First-principles data

Cu(100) (clean surface), ordered monolayer of the phosphonic acid C18H39O3P (R-PO(OH)2 → RPO3* + H2, R = octadecyl), surface density 5.26 molecules per nm², 2 in each cell; r2SCAN+rVV10 on rev-vdW-DF2 geometries (remark: not checked against measurements); reaction energy per molecule (from the uncoated surface and the gas, negative if favourable) -2.27 eV; work function of the uncoated surface 4.66 eV
bare α-Al2O3(0001), ordered monolayer of the carboxylic acid C3H6O2 (R-COOH → RCOO* + H*, R = ethyl, H* on a surface anion), 3.41 molecules per nm², 2 per cell; BEEF-vdW on rev-vdW-DF2 geometries (remark: not checked against measurements; a surface atom has sunk, which raises the work function, and another form may be as low); reaction energy per molecule (from the uncoated surface and the gas, negative if favourable) -2.16 eV
bare m-HfO$_{2}$($\bar{1}$11) surface, ordered monolayer of the alcohol C12H26O (R-OH → RO* + H*, R = dodecyl, H* on a surface anion), surface density 2.29 molecules per nm², 1 in each cell; rev-vdW-DF2 (remark: not checked against measurements); reaction energy per molecule (from the uncoated surface and the gas, negative if favourable) -2.47 eV; reaction energy per area (from the uncoated surface and the gas, negative if favourable) -5.7 eV/nm²
W(110) (clean surface), ordered monolayer of the carboxylic acid C13H26O2 (R-COOH → RCOO* + ½ H2, R = dodecyl), surface density 4.72 molecules per nm², 1 in each cell; rev-vdW-DF2 (remark: not checked against measurements); reaction energy per molecule (from the uncoated surface and the gas, negative if favourable) -3.12 eV; reaction energy per area (from the uncoated surface and the gas, negative if favourable) -14.7 eV/nm²; work function of the uncoated surface 5.07 eV
bare Cu2O(111), ordered monolayer of the thiol C2H6S (R-SH → RS* + H*, R = ethyl, H* on a surface anion), 3.23 molecules per nm², 1 per cell; r2SCAN+rVV10 on rev-vdW-DF2 geometries (remark: not checked against measurements; a non-stoichiometric surface may be more stable; includes a rearrangement of the surface); reaction energy per molecule (from the uncoated surface and the gas, negative if favourable) -2.01 eV